Simulation summary

Sr2OsRhO6 [R-3]
functional: HSE06
remark: doubtful: it includes the strain energy of another functional's geometry
formation enthalpy: -1.84 eV/atom

MgCdHg4Zn2Te8 [Cm]
functional: PET-OMat-S (machine-learned potential)
formation enthalpy: -0.35 eV/atom

ordered Hf0.25Zr0.75O2 [R-3m]
functional: MACE-MPA-0 (machine-learned potential)
formation enthalpy: -3.50 eV/atom

CaPbTe2 [P4/mmm]
functional: MACE-MPA-0 (machine-learned potential)
formation enthalpy: -1.05 eV/atom

Ir2Co8NiRh [C2]
functional: r²SCAN
remark: doubtful: it includes the strain energy of another functional's geometry
formation enthalpy: 0.02 eV/atom

In4GaPSb4 [R3m]
functional: LDA
remark: doubtful: it includes the strain energy of another functional's geometry
formation enthalpy: -0.03 eV/atom

Sn2SSe3 [Pmm2]
functional: SOGGA
remark: doubtful: it includes the strain energy of another functional's geometry
formation enthalpy: -0.17 eV/atom

Cs2CdZnF6 [Fm-3m]
functional: r²SCAN
formation enthalpy: -2.76 eV/atom

Sr4ZnCdSi4O2S12 [P-4]
functional: PBEsol
formation enthalpy: -1.53 eV/atom

Li2CdSiS2Se2 [Pc]
functional: MS2
remark: doubtful: it includes the strain energy of another functional's geometry
formation enthalpy: -0.95 eV/atom

Mg5Ag6Ga [Immm]
functional: PBEsol
formation enthalpy: -0.22 eV/atom

Si4AsN3O2 [Cc], P1 order with 31% unlike pairs
functional: HSE06
formation enthalpy: -1.36 eV/atom

Mn3GaVSe8 [R3m]
functional: MACE-MPA-0 (machine-learned potential)
formation enthalpy: -0.56 eV/atom

Al5N3PAs [R3m]
functional: rMS-RPBEl
remark: doubtful: it includes the strain energy of another functional's geometry
formation enthalpy: -0.62 eV/atom

MnCr2TiSe6 [R3]
functional: MS0
remark: doubtful: it includes the strain energy of another functional's geometry
formation enthalpy: -0.82 eV/atom

CdMgSeTe [R3m]
functional: PBEsol
formation enthalpy: -0.74 eV/atom